When trigonal Ti₂NbCN₂ [No. 156] is calculated with SevenNet-l3i5 (machine-learned potential), the min. optical phonon freq. at Γ (imag. as negative) is 144.7 cm-1.
We ran GGA-PBEsol on ScInN2 [R-3m] (at 8 GPa) and found that its min. optical phonon freq. at Γ (imag. as negative) is 150.1 cm-1 and its average electronic part of the relative permittivity is 8.850.
When tetragonal vanadium disilicide [No. 139] is calculated with GGA-PBEsol, the min. optical phonon freq. at Γ (imag. as negative) is 307.0 cm-1.
We ran PET-MAD-S 1.6 (machine-learned potential) on tetragonal CsKFCl [No. 123] and found that its min. optical phonon freq. at Γ (imag. as negative) is -111.1 cm-1.